## tetragonal (P42/nmc) ZrO2 with Y on 12.5% of the cation sites and compensating vacancies on 3.12% of the O sites, clamped to the polar phase's (111) plane at -2% biaxial strain, in its own lowest orientation, one quasi-random Zr28Y4O62 cell
r2SCAN+rVV10 results
σ_∥ (mean in-plane stress, tensile positive): -2.6 GPa

## O-deficient, Mg-doped monoclinic Hf0.5Zr0.5O2 (P21/c), 3.12% of cation sites holding Mg and 1.56% of O sites empty for charge neutrality, film constrained in plane to the (001) net of the polar phase, biaxially strained by +3%, own lowest-energy orientation, alloy modeled by one Zr16Hf15MgO63 SQS
r2SCAN+rVV10 results
σ_∥ (mean in-plane stress, tensile positive): 3.8 GPa

## tetragonal (P42/nmc) ZrO2 with uncompensated vacancies on 1.56% of the O sites, clamped to the polar phase's (111) plane at +2% biaxial strain, in its own lowest orientation, Zr32O63 cell
r2SCAN+rVV10 results
σ_∥ (mean in-plane stress, tensile positive): 4.4 GPa

## monoclinic (P21/c) HfO2 with La on 6.25% of the cation sites and Ta on 6.25% of the cation sites, clamped to the polar phase's (001) plane at 0% biaxial strain, in its own lowest orientation, one quasi-random Hf28La2Ta2O64 cell
r2SCAN+rVV10 results
σ_∥ (mean in-plane stress, tensile positive): -0.8 GPa